Calculated properties

DFT-PBE run on tetragonal Sr2ZrTiO6 (I4/m, No. 87), (110) plane strained biaxially by +1.5% (remark: doubtful) finished: hole conductivity effective mass (directional harmonic mean) = 2.135 m0
WC run on trigonal Zn8S5Se3 (P3m1, No. 156) finished: hole conductivity effective mass (directional harmonic mean) = 0.411 m0
PW91+U run on tetragonal Li4ZrTiSi2O10 (P4mm, No. 99), (001) plane strained biaxially by -2.4% finished: hole conductivity effective mass (directional harmonic mean) = 1.623 m0
DFT (r2SCAN) run on Sn2SbPCl2, 2D sheet, keeping the Sn2AsPCl2 lattice finished: hole conductivity effective mass (directional harmonic mean) = 0.166 m0
DFT-PBEsol run on trigonal MgGeN2 (magnesium germanium nitride) (P3m1, No. 156), (0001) plane strained biaxially by -1% (remark: doubtful: the gap is so narrow that the bands may be inverted) finished: hole conductivity effective mass (directional harmonic mean) = 0.420 m0
DFT-PBEsol run on hexagonal Y2InGaO6 (P-6m2, No. 187) finished: hole conductivity effective mass (directional harmonic mean) = 1.148 m0
r2SCAN+rVV10 run on hexagonal MoWTe4 (P-6m2, No. 187) (remark: doubtful) finished: hole conductivity effective mass (directional harmonic mean) = 0.538 m0
DFT-PBEsol run on K2PtC2 (P-3m1) (remark: doubtful) finished: hole conductivity effective mass (directional harmonic mean) = 0.459 m0
DFT-PBEsol run on α-NaH2N (Fddd, No. 70), +4.5% axial strain along [001] at fixed cross-section (remark: doubtful) finished: hole conductivity effective mass (directional harmonic mean) = 2.812 m0
PBE+D3 run on Mg4SeTe3 (P-4m2) finished: hole conductivity effective mass (directional harmonic mean) = 0.427 m0
AM05 run on rhombohedral Li2HfMoO6 (R3, No. 146) finished: hole conductivity effective mass (directional harmonic mean) = 2.622 m0
DFT-PBEsol run on hexagonal In2GaAlS6 (P-6m2, No. 187), pressure: 1 GPa finished: hole conductivity effective mass (directional harmonic mean) = 0.789 m0